{"compound": "CHF₃ adsorbate on non-crystalline Al₂O₃ with an areal density of 7.2 OH groups per nm²", "system": "adsorbed without dissociation, 0.90/nm²", "method": "rev-vdW-DF2//r²SCAN+rVV10", "remark": "not checked against measurements; one small patch, and a learned potential made the glass; the surface is metastable, as it has a lower form", "adsorption energy (negative if bound) [eV]": -0.40}
{"compound": "SF₄ on the bare p(2×2)-reconstructed Si(100) surface with buckled dimers", "system": "adsorbed without dissociation, 0.85/nm²", "method": "ωB97M-V//r²SCAN+rVV10", "remark": "the same calculation in r2SCAN+rVV10 missed its lab check; at best metastable, as a reacted form is lower in r2SCAN+rVV10", "adsorption energy (negative if bound) [eV]": -0.44}